Calculated properties

Cs<sub>8</sub>BiTe (cesium bismuth telluride) (space group P4mm)
functional: rev-vdW-DF2
E<sub>form</sub>: -0.42 eV per atom

K<sub>2</sub>CdSiO<sub>4</sub> (space group Pc)
functional: r²SCAN
E<sub>form</sub>: -2.21 eV per atom

GaAlS<sub>3</sub> (gallium aluminum sulfide) (space group Cc)
functional: r²SCAN+D4
E<sub>form</sub>: -1.03 eV per atom

Gd-Ni-In compound Gd<sub>2</sub>Ni<sub>2</sub>In (space group Cmmm)
functional: r²SCAN
E<sub>form</sub>: -0.48 eV per atom

TlPb<sub>2</sub>Cl<sub>2</sub>F<sub>5</sub> (space group C2/m)
functional: r²SCAN+rVV10
E<sub>form</sub>: -1.91 eV per atom

ThNF (space group Pnma)
functional: r²SCAN
E<sub>form</sub>: -3.02 eV per atom

Fe₂TbSi₂ (space group I4/mmm, tetragonal), no spin
functional: r²SCAN
E<sub>form</sub>: -0.50 eV per atom

Ag<sub>3</sub>SbS<sub>4</sub> (space group Pmn2<sub>1</sub>)
functional: r²SCAN
E<sub>form</sub>: -0.18 eV per atom